Simulation summary

At the PBE level, the (010) surface of In4NPAs2 [Cm] (8.3 Å film) shows a γ_surf of 0.42 J/m².
At the PBEsol level, the (100) surface of NiCu2 [Immm] (3.7 Å film) shows a γ_surf of 2.18 J/m².
At the MEAM (force field) level, the (001) surface plane of Pt2Mo-type Ni2V (15.0-Å-thick slab) shows a γ_surf of 2.44 J/m².
At the PBEsol level, the (110) surface plane of AlPt [P4/mmm] (9.0-Å-thick slab) shows a γ_surf of 1.06 J/m².
At the PBEsol level, the (111) surface of L12 ScIr3 [Pm-3m] (6.7 Å film) shows a γ_surf of 2.36 J/m².
According to PET-MAD-S 1.6 (machine-learned potential), the (11-20) surface plane of Zn2HgCd2S5 [R3m] (4.0-Å-thick slab) has a γ_surf of 0.32 J/m².
According to PBE, the (100) surface plane of NiPtGeSi [Pmn21] (5.3-Å-thick slab) (remark: doubtful: it includes the strain energy of another functional's geometry) has a γ_surf of 1.50 J/m².
At the PBE+D3(BJ) level, the (11-20) surface plane of α-AlLiO2 (5.7-Å-thick slab) (remark: doubtful: it includes the strain energy of another functional's geometry) shows a γ_surf of 2.34 J/m².
According to PET-OMat-S (machine-learned potential), the (11-20) surface plane of ordered GaP0.2As0.8 [R3m] (4.0-Å-thick slab) has a γ_surf of 0.46 J/m².
According to PBEsol, the (100) surface plane of MnP-type PtGe (8.6-Å-thick slab) has a γ_surf of 1.57 J/m².
At the PBEsol+D3 level, the (0001) surface plane of akimotoite (MgSiO3) (18.3-Å-thick slab) (remark: doubtful: it includes the strain energy of another functional's geometry) shows a γ_surf of 1.71 J/m².
At the MACE-MPA-0 (machine-learned potential) level, the (101) surface plane of Ce2O2Te [I4/mmm] (3.9-Å-thick slab) shows a γ_surf of 0.62 J/m².
According to LDA, the (110) surface plane of zinc-blende GaN [F-43m] (8.0-Å-thick slab) (remark: doubtful: it includes the strain energy of another functional's geometry) has a γ_surf of 2.13 J/m².
At the RPBE level, the (010) surface of InAlO3 [Cc] (6.1 Å film) (remark: doubtful: it includes the strain energy of another functional's geometry) shows a γ_surf of 1.08 J/m².
At the PBE+D3(BJ) level, the (110) surface plane of ordered Cs0.5Rb0.5Cl [P4/mmm] (6.7-Å-thick slab) (remark: doubtful: it includes the strain energy of another functional's geometry) shows a γ_surf of 0.16 J/m².
According to LDA, the (11-20) surface plane of Zn5SSe2Te2 [R3m] (4.1-Å-thick slab) (remark: doubtful: it includes the strain energy of another functional's geometry) has a γ_surf of 0.35 J/m².
According to PBEsol, the (11-20) surface plane of CuAu6 [R-3m] (5.8-Å-thick slab) (remark: doubtful: it includes the strain energy of another functional's geometry) has a γ_surf of 1.55 J/m².
According to PBEsol, the (001) surface plane of TiSi2-type TiGe2 (8.8-Å-thick slab) (remark: doubtful: it includes the strain energy of another functional's geometry) has a γ_surf of 1.79 J/m².
At the PBE level, the (100) surface plane of BiSrO2Br [Cmcm] (5.9-Å-thick slab) shows a γ_surf of 0.65 J/m².
At the PET-MAD-S 1.6 (machine-learned potential) level, the (10-10) surface plane of Ga3In2AlAs6 [P31m] (18.4-Å-thick slab) shows a γ_surf of 0.53 J/m².
According to PBEsol, the (11-20) surface plane of Al2Ga3NP4 [R3m] (3.7-Å-thick slab) has a γ_surf of 0.56 J/m².
According to PBE, the (010) surface plane of InScYN3 [Imm2] (7.1-Å-thick slab) has a γ_surf of 0.90 J/m².
According to PBE, the (010) surface of W3MoSi8 [Cmmm] (11.8 Å film) has a γ_surf of 2.44 J/m².
According to AM05, the (0001) surface plane of beta-Si3N4 (5.8-Å-thick slab) (remark: doubtful: it includes the strain energy of another functional's geometry) has a γ_surf of 2.82 J/m². As measured, Si3N4 (phase not stated) has a mean surface energy of 1.8 J/m² (clean powder).
According to r²SCAN+D3(BJ)-ATM+SOC, the (100) surface plane of PbFCl-type SrFCl (10.4-Å-thick slab) (remark: doubtful: it includes the strain energy of another functional's geometry) has a γ_surf of 0.67 J/m².
According to r2SCAN, the (11-20) surface plane of wurtzite AlSb [P63mc] (10.9-Å-thick slab) has a γ_surf of 0.59 J/m².
According to r2SCAN, the (101) surface plane of Co2SrAs2 [I4/mmm] (3.7-Å-thick slab) (remark: doubtful: it includes the strain energy of another functional's geometry) has a γ_surf of 0.95 J/m².
According to PBE, the (001) surface plane of VTa2C3 [Immm] (9.2-Å-thick slab) (remark: doubtful: it includes the strain energy of another functional's geometry) has a γ_surf of 3.53 J/m².
At the PBE+D3 level, the (110) surface plane of cubic InP [F-43m] (12.4-Å-thick slab) (remark: doubtful: it includes the strain energy of another functional's geometry) shows a γ_surf of 0.81 J/m². Experiment gives the (110) surface of InP (F-43m) a surface energy of 0.86 J/m² (single crystal, (110) face, indentation bend fracture).
According to PBEsol, the (11-20) surface plane of CuPt-ordered In0.5Ga0.5Sb (8.9-Å-thick slab) has a γ_surf of 0.45 J/m².
According to PBEsol, the (100) surface of NbMo2 [Fmmm] (7.9 Å film) has a γ_surf of 3.44 J/m².
According to PBEsol, the (100) surface plane of ZrO2 [P42/nmc] (10.8-Å-thick slab) (remark: doubtful: the cells may differ in a second way, such as a distortion that only some of them made, so their differences needn't come from the stated change) has a γ_surf of 1.17 J/m². When ZrO2 (tetragonal, P42/nmc) is measured, the mean surface energy is 0.9 J/m² (nanostructure, surface enthalpy, nanocrystalline samples, area from XRD crystallite size, oxide melt solution calorimetry).